SrMg2Au (space group Cmcm), (110) surface, thickness t = 8.2 Å / BEEF-vdW / electron work function 3.64 eV
EuGa4 (space group I4/mmm), (100) surface, thickness t = 6.5 Å / HISS / largest local magnetic moment (spin contribution) 7.032 μ_B
La3InSn3 (space group C2/m), (001) surface, 14.7 Å film / vdW-DF-cx (remark: doubtful: it includes the strain energy of another functional's geometry) / γ_surf 1.03 J m⁻²
Hf2Nb3C5 (space group C2/m), zirconium incorporated on the niobium sublattice (site 2 of 2), 1 out of 9 / r2SCAN / DOS within ~0.4 eV of EF 0.274 states/eV per atom
Zr2TaS6, neutral Zr vacancy in a sheet, 27-atom cell / mBEEF (remark: doubtful) / DOS within ~0.4 eV of EF 0.377 states/eV per atom
vanadium sesquioxide (space group C2/m), (100) surface, thickness t = 9.9 Å / r2SCAN / electron work function 4.91 eV; vs observed: V2O3 (R-3c): work function = 4.9 eV (photoemission spectroscopy)
InGaAlP3 (space group P2_1), neutral gallium vacancy, 24-atom supercell, referenced to the pure elements / r2SCAN+D4 / E_form 4.82 eV
YSc3Zn8 (space group P3m1), neutral scandium vacancy (next to 1 Sc, 3 Y and 12 Zn), 36-atom supercell, referenced to the pure elements / r2SCAN / E_form 1.12 eV
CaSe2O5 (space group C2/c), (001) surface, 13.4 Å film / BEEF-vdW / electron affinity (EA) 3.10 eV
TlMnVBr6 (space group P312), neutral bromine vacancy, 27-atom supercell, referenced to the pure elements / MACE-MPA-0 (machine-learned potential) / E_form 1.67 eV
La2NiGaSi2 (space group Imm2), (100) surface, thickness t = 4.1 Å / MACE-MPA-0 (machine-learned potential) / γ_surf 1.02 J m⁻²
In4TeS3 (space group Fmm2) / PET-MAD-S 1.6 (machine-learned potential) / highest Γ-point phonon frequency of the simulation cell 319.4 cm^-1
Ti3Ru (space group Immm) / PET-OMAD-S (machine-learned potential) (remark: without LO-TO splitting) / top zone-centre optical mode 283 cm^-1
BaMn2Sn2 (space group I4/mmm) / HSE06 / DOS within ~0.4 eV of EF 0.181 states/eV per atom / largest local magnetic moment (spin contribution) 4.315 μ_B
potassium plumbite (space group P-1), nitrogen incorporated on the oxygen sublattice (site 1 of 4), 1 out of 16 / HSE06 / substitution energy 4.96 eV
Zr2Co2Sn (space group P4/mbm), (100) surface, thickness t = 7.1 Å / PBEsol / DOS within ~0.2 eV of EF 0.928 states/eV per atom
FeZn (space group P4/mmm) / r2SCAN+rVV10 / DOS within ~0.2 eV of EF 0.396 states/eV per atom / average electron speed at the Fermi level 5.938 10⁵ m/s / spin polarisation in the vicinity of the Fermi level -36.30 % / largest local magnetic moment (spin contribution) 2.743 μ_B
HfSiO4 (space group I41/amd), Pd substituting for Hf, 1 in 8 / LDA (remark: doubtful: it includes the strain energy of another functional's geometry) / substitution energy 12.87 eV
K4NiPdTe4 (space group C2/m) / r2SCAN / mean atomic volume 32.1 A^3/atom
CdSnZn2Te4 (space group I-4) / PBEsol / calculated direct gap Eg,dir 1.268 eV
W2MoCo3 (space group Pmm2), (110) surface, thickness t = 8.5 Å / HSE06 / calculated bandgap 0.00 eV
Hf4CuZn (space group P4/mcc), (101) surface, thickness t = 3.9 Å / BEEF-vdW (remark: doubtful: it includes the strain energy of another functional's geometry) / γ_surf 1.82 J m⁻²
Hf2TiTe6 (space group P-3m1), neutral tellurium vacancy (site 1 of 3), 36-atom supercell, referenced to the pure elements / r2SCAN+D3(BJ) / E_form 3.57 eV
RbMgCrBr6 (space group P312), (11-20) surface, thickness t = 13.3 Å / HISS / net magnetization 0.33 μ_B/atom